Calculated properties

Al2Se4Te [I4/m, No. 87] | r2SCAN+rVV10 | volume 25.9 Å³/atom
As24N8Sn16TcZn15 [P1, No. 1] | r²SCAN | volume 21.7 Å³/atom